- TiNi2Si2 [P4/mbm, no. 127]: DFT-LDA DOS within ~0.2 eV of EF 0.614 states/eV per atom, maximum local spin moment 0.000 Bohr magnetons
- Ca2Cu2SiGe [P-6m2, no. 187], lattice parameters set to Ca2Zn2SiGe values: r²SCAN DOS within ~0.2 eV of EF 0.810 states/eV per atom
- Mo3Rh [Pm-3n, no. 223]: GGA-PBEsol DOS within ~0.2 eV of EF 1.317 states/eV per atom, Hill-averaged shear modulus GH 105.7 GPa, Hill Young's modulus EH 282.4 GPa, stiffness matrix element C11 520.1 GPa, stiffness matrix element C12 169.1 GPa, stiffness matrix element C44 74.38 GPa
- AlAgCu2 [P4mm]: HSE DOS within ~0.2 eV of EF 0.218 states/eV per atom, average vF 12.35 10⁵ m/s
- NbMoSSe3 [P3m1]: r2SCAN+D3(BJ) DOS within ~0.2 eV of EF 0.448 states/eV per atom
- BaIr [R-3m], at 6 GPa: GGA-PBEsol DOS within ~0.2 eV of EF 0.830 states/eV per atom, average vF 2.855 10⁵ m/s, maximum local spin moment 0.000 Bohr magnetons
- Sb2AsS2 [C2/m, no. 12]: DFT-LDA DOS within ~0.2 eV of EF 0.034 states/eV per atom
- NbWSSe3 [P3m1, no. 156]: GFN1-xTB (tight binding) (remark: doubtful: it relaxed to a cell whose proportions differ from the given one's by over 8%) DOS within ~0.2 eV of EF 0.804 states/eV per atom
- CaNiSn2Ge [I4mm]: r2SCAN+rVV10 DOS within ~0.2 eV of EF 0.263 states/eV per atom
- InAlPSb [R3m, no. 160]: vdW-DF-C09 DOS within ~0.2 eV of EF 0.051 states/eV per atom
- TiAl2 [P6222, no. 180]: HSE DOS within ~0.2 eV of EF 0.724 states/eV per atom
- ordered W0.5Mo0.5O2 [Cmmm, no. 65], -2.25% uniaxial strain parallel to [001]: HSE DOS within ~0.2 eV of EF 0.207 states/eV per atom
- PbGe5Si2 [P3m1, no. 156]: SCAN DOS within ~0.2 eV of EF 0.120 states/eV per atom
- Ru3Cu2Ag [P3m1, no. 156], lattice parameters set to Ru3Ir2Ag values: r2SCAN+rVV10 DOS within ~0.2 eV of EF 0.866 states/eV per atom, electron spin polarization in an energy window around EF -7.26 %, maximum local spin moment 1.150 Bohr magnetons
- AuZn4 [Immm, no. 71], lattice parameters set to AuAg4 values: r2SCAN+SOC DOS within ~0.2 eV of EF 0.322 states/eV per atom
- LaTi2In3 [P4/mmm, no. 123], lattice parameters set to LaSc2In3 values: r²SCAN DOS within ~0.2 eV of EF 0.781 states/eV per atom, electron spin polarization in an energy window around EF 13.58 %, maximum local spin moment 1.138 Bohr magnetons